Simulation summary

- trigonal Cd2 Hg1 S3 in P3m1, neutral vacant S site (site 2 of 6), vs. pure elements, 36 atoms/cell: PBE+D3 (remark: doubtful: it includes the strain energy of another functional's geometry) ΔEf 1.50 eV
- monoclinic S1 Se1 in C2, neutral S antisite on the Se site (site 1 of 2), supercell of 24 atoms, under sulfur-rich conditions: TPSS (remark: doubtful: it includes the strain energy of another functional's geometry) ΔEf 0.26 eV
- tetragonal Ba2 O9 Sr1 Ti3 in P4mm, neutral vacant Ba site (site 2 of 2), vs. pure elements, 30 atoms/cell: MACE-MPA-0 (machine-learned potential) ΔEf 8.10 eV
- rhombohedral Mn1 S1 in R-3m, neutral vacant S site, supercell of 28 atoms, under manganese-rich conditions: GGA-PBEsol ΔEf 2.01 eV
- monoclinic Al1 N5 Sc3 Y1 in Cm, neutral vacant Sc site (site 1 of 3), vs. pure elements, 50 atoms/cell: MACE-MPA-0 (machine-learned potential) ΔEf 6.86 eV
- GeSi2 in P3m1, neutral Ge vacancy (site 3 of 4), 48-atom cell, Ge-rich: GGA-PBEsol (remark: doubtful: it includes the strain energy of another functional's geometry) ΔEf 2.93 eV
- cinnabar-type HgTe, neutral native Hg interstitial, +2.25% biaxial (0001) strain, 24-atom supercell, Te-rich conditions: r2SCAN+D4 (remark: doubtful: it includes the strain energy of another functional's geometry) ΔEf 1.89 eV
- orthorhombic Mo1 P3 Ta1 W1 in Amm2, neutral vacant P site (next to 2 Mo and 4 Ta), vs. pure elements, 30 atoms/cell: GGA-PBEsol ΔEf 3.61 eV
- zincblende ZnSe in F-43m, neutral native Se interstitial, supercell of 32 atoms, under selenium-rich conditions: PET-OMat-S (machine-learned potential) ΔEf 2.29 eV
- Zr3TiPt4Si4 in Pm, neutral Zr vacancy (next to 6 Pt, 5 Si and 4 Zr), 24-atom cell, from the pure elements: r²SCAN ΔEf 3.90 eV
- PbSb2O6-type SrSb2O6, neutral vacant Sb site, vs. pure elements, 27 atoms/cell: GGA-PBE (remark: doubtful) ΔEf 12.38 eV
- Ti2AlN in P63/mmc, neutral Ti vacancy, 32-atom cell, from the pure elements: GGA-PBEsol ΔEf 3.87 eV
- monoclinic Fe1 Ni6 Os1 in C2/m, neutral Fe antisite on the Os site, vs. pure elements, 32 atoms/cell: PET-OMat-S (machine-learned potential) ΔEf -0.84 eV
- S1 Se1 Ti1, neutral vacant Se site in a sheet, vs. pure elements, 36 atoms/cell: GGA-PBE ΔEf 1.27 eV
- tetragonal O8 Ti1 Zr3 in I-42m, neutral Ti antisite on the Zr site (4-fold site), vs. pure elements, 24 atoms/cell: SevenNet-0 (machine-learned potential) ΔEf 1.00 eV
- tetragonal As3 Ga4 P1 in I-42m, neutral vacant P site, vs. pure elements, 32 atoms/cell: PBE+D3 (remark: doubtful: it includes the strain energy of another functional's geometry) ΔEf 3.22 eV
- Ge2SiN4 in Cc, neutral N vacancy (site 2 of 4), 28-atom cell, from the pure elements: GGA-PBEsol ΔEf 3.49 eV
- hexagonal Nb1 S2 Se2 W1 in P-6m2, neutral vacant Nb site, vs. pure elements, 24 atoms/cell: PBE+D3(BJ) ΔEf 3.92 eV
- Bi5 Sb1 Te9, neutral vacant Te site (site 5 of 9) in a sheet, vs. pure elements, 30 atoms/cell: PET-OMAD-S (machine-learned potential) ΔEf 1.30 eV
- α-CuInSe2, neutral native In interstitial, vs. pure elements, 32 atoms/cell: PBE+D3(BJ) (remark: doubtful: it includes the strain energy of another functional's geometry) ΔEf 2.55 eV
- tetragonal Cd1 S2 Zn1 in P-4m2, neutral vacant S site, vs. pure elements, 32 atoms/cell: PBE+D3(BJ) (remark: doubtful: it includes the strain energy of another functional's geometry) ΔEf 2.91 eV
- tetragonal Al3 Ga1 N4 in P-42m, neutral Li interstitial, (001) biaxial strain ε = -3%, 32-atom cell, relative to the pure elements: PBE+D3(BJ) (remark: doubtful: it includes the strain energy of another functional's geometry) ΔEf 2.38 eV
- hexagonal Al3 C3 Sc1 in P6_3/mmc, neutral vacant Al site (3-fold site), vs. pure elements, 42 atoms/cell: GGA-PBEsol ΔEf 5.79 eV
- S2 Zr1, neutral S antisite on the Zr site in a sheet, supercell of 36 atoms, under zirconium-rich conditions: DFT-LDA ΔEf 8.48 eV